r2SCAN-D4//ωB97X-D3(BJ) gives the gas-phase dissociative ionization e⁻ + dmae → (CH3)2NCH2CH2 + O⁺ + 2 e⁻ (parent molecule: 2-dimethylaminoethoxyl radical) (remark: not checked against measurements) a thermochemical reaction threshold ΔE(0 K) of 17.89 eV.